First-principles data

rev-vdW-DF2 predicts that the reaction SiHCl₃* → SiCl₃* + H* on Si-terminated tetragonal MoSi₂(112) precovered with 2.4 (CH₃)₃CN per nm² (1.65 nm² cell) (remark: the barrier may be too low, as DFT didn't follow the whole path) has a Si-H bond length in the transition state (breaking bond) of 1.97 Å, a magnitude of the imaginary vibrational wavenumber at the saddle point, slab kept rigid of 788 cm^-1, a q_ads(TS), net Bader charge of -0.54 e and a ZPE correction to Ea,fwd of -0.14 eV.
rev-vdW-DF2 predicts that SiH₂Cl₂(ads) → SiHCl₂(ads) + H(ads) on WSi₂(112) (tetragonal, Si termination, O precoverage 14.5 nm⁻²) (1.24 nm² cell) (remark: the layer has a lower arrangement that the search missed; the barrier may be too high, as the path starts above the reactants' lowest state; the surface itself rearranges; the layer rearranges into a higher form than its reference, and a lower one may exist; may include a further rebuilding of the surface) has a Si-H bond length in the transition state (breaking bond) of 1.75 Å, a magnitude of the imaginary vibrational wavenumber at the saddle point, slab kept rigid of 296 cm^-1, a q_ads(TS), net Bader charge of -0.25 e and a ZPE correction to Ea,fwd of -0.10 eV.
rev-vdW-DF2 gives the dissociation of adsorbed Si₃H₈ into adsorbed SiH₃SiH₂SiH₂ and H on the Cl-covered, Si-terminated TaSi₂(10-12) surface (9.2 Cl nm⁻²) (1.53 nm² cell) (remark: the layer has a lower arrangement that the search missed; the surface itself rearranges; the layer rearranges into a higher form than its reference, and a lower one may exist; may include a further rebuilding of the surface; the layer is metastable; getting through the layer probably has a higher barrier) a Si-H bond length in the transition state (breaking bond) of 1.97 Å, a magnitude of the imaginary vibrational wavenumber at the saddle point, slab kept rigid of 319 cm^-1, a q_ads(TS), net Bader charge of -0.39 e and a ZPE correction to Ea,fwd of -0.05 eV.